cubic KMgBO3 [P2_13] by an optimally tuned hybrid → calculated bandgap energy 8.45 eV
orthorhombic CaY2O4 [Pnma] by HSE06 → calculated bandgap energy 5.32 eV
ZrRhAs [F-43m], (110) surface by r²SCAN → specific surface energy 1.81 J m-2
orthorhombic Ca3Ir2Ge2 [Pbcm] by r²SCAN → D_calc 7.16 g/cm³, energy relative to the most stable decomposition products -40 meV/atom, cohesive energy (E_coh) 4.80 eV atom⁻¹, electronic DOS g(EF) 0.32 per eV per atom
orthorhombic ZrMnAl (100) surface [Amm2] by PET-MAD → MLIP molecular adsorption energy of CH4 (MLIP-relaxed structures) -0.19 eV
hexagonal ScTaN2 [P6_3/mmc] by HSE06 → calculated bandgap energy 0.16 eV
cubic Zr3Ru4In [Im-3m] by r²SCAN → D_calc 9.72 g/cm³, energy relative to the most stable decomposition products -45 meV/atom, cohesive energy (E_coh) 6.21 eV atom⁻¹, electronic DOS g(EF) 0.30 per eV per atom
tetragonal Fe6SnGe (001) surface [P4/mmm], slab: large by RPBE (remark: relaxed again to a c axis 13% shorter than its try's) → RPBE adsorption energy of O -0.507 eV